At the DFT-r2SCAN level, Al2 Ca3 Sn4 (space group #12) shows a mean Bader basin volume (Ca) of 15.8 Å³, a mean Bader basin volume (Al) of 15.1 Å³ and a mean Bader basin volume (Sn) of 41.5 Å³.

At the DFT-r2SCAN level, Fe6 Rh1 V1 (space group #123) shows a net moment of 1.9 μB/atom.

At the DFT-r2SCAN level, CsTbP4O12 (space group P21) shows a bulk modulus of 58 GPa.

At the r²SCAN+rVV10 level, Bi2 La4 Ni1 (space group #139) shows an absorption of a small sphere in water (400 to 700 nm) of 14 μm²/μm³ and an absorption of a small sphere in water (700 to 1350 nm) of 8.3 μm²/μm³.

At the r²SCAN+rVV10 level, Br5 Hg2 K2 (space group #12) shows an absorption of a small sphere in water (400 to 700 nm) of 11 μm²/μm³ and an absorption of a small sphere in water (700 to 1350 nm) of 13 μm²/μm³.

According to DFT-r2SCAN, Mg1 P6 Pt4 (space group #15) has an electrons per atom (filled shells, Pt 5d) of 8.8, a band centre from the Fermi level (filled shells, Pt 5d) of -3.95 eV, an electrons per atom (filled shells, P 3p) of 3.6 and a band centre from the Fermi level (filled shells, P 3p) of -4.13 eV.

At the DFT-r2SCAN level, Ba1 Cu1 F6 Li1 (space group #149) shows an energy above hull of 21 meV/atom, a cohesive energy of 4.30 eV/atom and a density of 4.12 g/cm³.

At the DFT-r2SCAN level, La2 S3 Sc1 (space group #164) shows an interband ε2 (3 eV) of 2.3 and an interband ε2 (5 eV) of 5.6.

At the DFT-HSE06 level, O4 Rb1 Tl1 U1 (space group #107) shows a computed least direct gap of 3.91 eV, a computed band gap with spin-orbit coupling of 3.07 eV and a computed least direct gap with spin-orbit coupling of 3.59 eV.

At the DFT-r2SCAN level, At1 Ga1 O6 Sr1 (space group #163) shows a mean Bader basin volume (Sr) of 17.9 Å³, a mean Bader basin volume (Ga) of 7.0 Å³, a mean Bader basin volume (At) of 11.4 Å³ and a mean Bader basin volume (O) of 15.6 Å³.

At the DFT-r2SCAN level, Cs1 H4 K1 Zn1 (space group #63) shows an electrons per atom (filled shells, H 1s) of 1.6 and a band centre from the valence band top (filled shells, H 1s) of -1.27 eV.

According to DFT-r2SCAN, Ba1 Ga2 Ir1 Rh1 (space group #119) has an electrons per atom (filled shells, Ga 4s) of 1.3, a band centre from the Fermi level (filled shells, Ga 4s) of -6.73 eV, an electrons per atom (filled shells, Ga 4p) of 2.3 and a band centre from the Fermi level (filled shells, Ga 4p) of -2.85 eV.

At the DFT-r2SCAN level, Bi2 Ca1 Pd2 (space group #11) shows a states at Fermi level with spin-orbit coupling of 0.44 per eV per atom.

At the r²SCAN+rVV10 level, C₁₁H₁₆N₄O₅ (space group #4) shows a volume of 9 Å³/atom.

At the r²SCAN shifted to the HSE06 gap level, F1 In1 O3 Se1 (space group #2) shows a refractive index at 589 nm (at 31° from a) of 1.72, a refractive index at 589 nm (at 20° from c) of 1.87 and a refractive index at 589 nm (at 30° from b) of 1.88.

At the DFT-r2SCAN level, H5 Os1 Sc1 (space group #63) shows a distance to the next valence band of 0.08 eV.